YMg2Ga4 in C2/c was studied in DFT (r2SCAN), where its absorptive part of the interband relative permittivity at 3 eV equals 20 and its absorptive part of the interband relative permittivity at 5 eV equals 6.1.
TmAgSn in P-62m, hexagonal was studied in DFT (r2SCAN), where its absorptive part of the interband relative permittivity at 0.5 eV equals 17, its absorptive part of the interband relative permittivity at 0.75 eV equals 17, its absorptive part of the interband relative permittivity at 1 eV equals 19, its absorptive part of the interband relative permittivity at 1.25 eV equals 23, its absorptive part of the interband relative permittivity at 1.5 eV equals 23 and its absorptive part of the interband relative permittivity at 2 eV equals 19.